Calculated properties

[PET-OMat-S (machine-learned potential)] KNaBaSn in F-43m: Hill-averaged shear modulus GH = 8.47 GPa, E_Hill = 21.82 GPa, single-crystal elastic constant C11 = 27.29 GPa, single-crystal elastic constant C12 = 12.09 GPa, single-crystal elastic constant C44 = 9.11 GPa, VRH Poisson's ratio = 0.288